{"compound": "YCuAs2", "space_group": "I4/mmm", "system": "(100) surface, 3.9 Å film", "method": "GAM", "remark": "doubtful: it includes the strain energy of another functional's geometry", "surface energy [J/m²]": 0.7}
{"compound": "Zr4SO3H4Br4", "space_group": "#160", "method": "LDA", "remark": "doubtful: it includes the strain energy of another functional's geometry", "formation energy [eV per atom]": -2.0}